Computed values

1. tetragonal (P42/nmc) ZrO2 with Se on 1.56% of the anion sites, Zr32O63Se periodic cell, no epitaxial constraint, relaxed lattice: DFT-LDA (remark: not checked against measurements; the tetragonal cell is distorted, and is tetragonal only on average; the cell is held, and may deform if free) orientationally averaged ε_∞ 5.67
2. tetragonal (P42/nmc) Hf0.5Zr0.5O2 with Zn on 6.25% of the cation sites and compensating vacancies on 3.12% of the O sites, stress-free, one quasi-random Hf15Zr15Zn2O62 cell: DFT-LDA (remark: not checked against measurements) orientationally averaged ε_∞ 5.29
3. P42/nmc-phase Hf0.5Zr0.5O2 whose cation sites are 12.5% Yb and whose O sites are 3.12% vacant, the vacancies compensating the dopant, zero external stress, random alloy modelled by one Hf14Zr14Yb4O62 SQS: HSE (remark: not checked against measurements; the tetragonal cell is distorted, and is tetragonal only on average) orientationally averaged ε_∞ 4.48
4. tetragonal (P42/nmc) HfO2 with Y on 6.25% of the cation sites and compensating vacancies on 1.56% of the O sites, clamped to the polar phase's (111) plane at 0% biaxial strain, in its own lowest orientation, one quasi-random Hf30Y2O63 cell: DFT-LDA (remark: not checked against measurements) orientationally averaged ε_∞ 5.13